DFT results

When the point defect Re_{Nb} in sulvanite-type copper niobium selenide (1 in 4) is calculated with PET-OMat-S (machine-learned potential), the substitution energy E_sub is 3.2 eV. We ran PBE on V2NbTa2C5 (Immm, #71) and found that its N(E) within ~0.2 eV of E_F is 0.460 states/eV per atom. We ran PBE+D3 on ordered Ga0.5Al0.5P0.25As0.75 (Amm2, #38) and found that its cell volume per atom is 23 A^3/atom. When YTaO4 (P21) is calculated with MACE-MPA-0 (machine-learned potential), the bulk modulus K is 157 GPa. We ran PBEsol on InAlO3 (R3c, #161) and found that its single-crystal elastic constant C13 is 92.40 GPa, its single-crystal elastic constant C33 is 251.0 GPa and its single-crystal elastic constant C44 is 93.67 GPa. When the (100) surface of NbVO5 (Pmn21, #31) (7.4 Å film) is calculated with PET-MAD-S 1.6+D3(BJ) (machine-learned potential), the γ_surf is 0.6 J m-2. We ran PET-OMat-S (machine-learned potential) on SnSi2CGe2 (P3m1, #156) and found that its minimum optical phonon frequency ω_min at the Γ point (imaginary modes negative) is 63.90 cm⁻¹. We ran r²SCAN on the point defect N_{Al} (q = 0) in a sheet of AlN (aluminum nitride) (32-atom cell, Al-rich) (remark: doubtful: it includes the strain energy of another functional's geometry) and found that its defect formation energy is 11.8 eV. We ran PET-OMAD-S (machine-learned potential) on the point defect V_{Te} (q = 0) in MoSeTe (P-6m2, #187) (24-atom cell, from the pure elements) (remark: doubtful: it includes the strain energy of another functional's geometry) and found that its defect formation energy is 2.5 eV. We ran PBEsol on the (110) surface of Li4BaN2 (I41/amd, #141) (5.4 Å film) and found that its ⟨d_NN⟩ is 1.996 Å, its distance between the top and bottom atomic planes of the slab is 5.415 Å and its shortest interatomic contact is 1.814 Å. When the point defect Mo_{Ti} in Hf2TiC3 (P-3m1, #164) (1 in 4) is calculated with PBE, the N(E) within ~0.4 eV of E_F is 0.228 states/eV per atom. When ordered Hf0.5Ti0.5MoSi2 (Pmm2, #25) is calculated with PET-OMAD-S (machine-learned potential), the arithmetic mean of the Voigt and Reuss shear moduli is 71.51 GPa, the Young's modulus E in the Hill approximation is 185.4 GPa and the Voigt-Reuss-Hill Poisson ratio ν_VRH is 0.296. When Ti4AlSi4Ge3 (C2, #5) is calculated with PBE, the N(E) within ~0.4 eV of E_F is 0.452 states/eV per atom and the mixing energy relative to TiSiGe and TiAlSi in the Fdd2 structure is -11.65 meV per atom. We ran PBE on ordered Ba0.25Sr0.75ZrO3 (Im-3m, #229) and found that its E_form is -3.3 eV atom⁻¹. When a neutral Sc-on-Ge antisite in ScAuGe (P63mc) (36-atom cell) is calculated with r²SCAN (remark: doubtful: the average over energy may be far from the value at the Fermi level itself, and can even change the other way), the N(E) within ~0.4 eV of E_F is 0.231 states/eV per atom. We ran rSCAN on the (100) surface of LiAgF2 (Pmn21) (9.4 Å film) and found that its electron affinity is 4.8 eV. When a free-standing 2D crystal of WSeTe (R3m, #160) (2 layers) is calculated with PBE0@PBE (remark: doubtful), the E_vac − E_VBM is 5.8 eV. We ran PBE+D3(BJ) on the (100) surface of monoclinic GaAlO3 (17.7 Å film) (remark: doubtful: it includes the strain energy of another functional's geometry) and found that its γ_surf is 1.0 J m-2. When the (111) surface of ordered Ca0.25Sr0.75 (Pm-3m, #221) (13.6 Å film) is calculated with PBE (remark: doubtful), the N(E) within ~0.2 eV of E_F is 1.266 states/eV per atom. We ran PBE on BeSiP2 (R3m, #160) and found that its computed maximum gap around the Fermi energy is 0.200 eV and its computed HOMO-LUMO gap is 0.200 eV. When a free-standing 2D crystal of InS (indium monosulfide) (P63/mmc, #194) (3 layers) is calculated with r2SCAN+D3(BJ), the ⟨d_NN⟩ is 2.521 Å, the vertical height h between the lowest and highest atoms is 21.51 Å and the average spacing between neighboring layers is 8.186 Å. We ran PBEsol on Si5C3 (Pm, #6) and found that its N(E) within ~0.4 eV of E_F is 0.145 states/eV per atom. When the (11-20) surface of LiInAsCl (R3m, #160) (4.2 Å film) is calculated with HSE06@PBE, the computed minimum direct band gap is 2.964 eV. When a neutral Bi vacancy in a sheet of BiSbSeTe2 (35-atom cell, from the pure elements) is calculated with PET-MAD-S 1.6 (machine-learned potential), the defect formation energy is 2.2 eV. When ZrTa6 (R-3, #148) is calculated with vdW-DF-cx, the cell volume per atom is 18 A^3/atom. We ran HSE06@PBE on ordered Na0.5Li0.5TaO2 (P-3m1, #164) (under -0.8% of biaxial strain in the (0001) plane) and found that its computed maximum gap around the Fermi energy is 2.465 eV and its computed HOMO-LUMO gap is 2.465 eV. We ran PBEsol on a neutral Cd interstitial in defect chalcopyrite CdIn2Te4 (I-4) (35-atom cell, from the pure elements) (remark: doubtful) and found that its defect formation energy is 1.0 eV. We ran HSE06 on a thin (110)-oriented layer of PbS (lead(II) sulfide) (about 8 Å thick) and found that its E_vac − E_VBM is 5.1 eV. We ran RPBE+D3 on the point defect Cu_{Hg} (next to 4 Br) in HgBrI (P-4m2, #115) (1 in 8) (remark: doubtful: the moment doesn't fit the electron count, so bands are partly filled on this k-mesh) and found that its total magnetic moment per cell is 0.833 μ_B and its largest atomic spin magnetic moment is 0.304 μ_B. When the (10-10) surface of WTeO6 (R-3) (4.4 Å film) is calculated with r²SCAN, the E_vac − E_VBM is 9.1 eV. We ran r²SCAN on MgCd2Zn3O6 (P31m) and found that its cell volume per atom is 13 A^3/atom. We ran PBEsol on the (11-20) surface of NiFe (P-6m2, #187) (7.4 Å film) and found that its γ_surf is 2.6 J m-2.